Crystal	Case	Theory	Remark	Zinc 2p3/2 core-electron binding energy shift (ΔCEBE) from the same level in the substrate [eV]
fluorinated hexagonal (wurtzite) ZnO(10-10) with a surface F density of 11.9 nm⁻²	surface Zn atom (bonded to O and 2 F, and to 2 F of the adsorbate; 2.6 Å below the adsorbate-free surface's top heavy atom) beside intact adsorbed MoF6, θ = 0.75 nm⁻²	PBEsol ΔSCF on r2SCAN+rVV10 geometries	its lab check passed, but had no case like this; the surface is metastable, as it has a lower form; partly dissociated, with a bond stretched by over 18%; at best metastable, as a reacted form is lower; a bond of the surface opens	1.02